Calculated properties

Q: What does rev-vdW-DF2 give for the band of the antisymmetric C-H stretch of CH3 bonded to C (2 modes per cell) at the reacting site after the step O-H* + O-Si(nPr)Cl2* → (O)2Si(nPr)Cl* + HCl (earlier: Si(nPr)Cl3 binds at O-H and loses Cl as HCl) on a-SiO$_{2}$ terminated by OH at an areal density of 4.1 nm⁻² (computational cell 1.5 nm² in area) (remark: one small patch, and a learned potential made the glass; the product may have lower forms)?
A: The mean bond distance of the stretching bonds is 1.102 angstrom.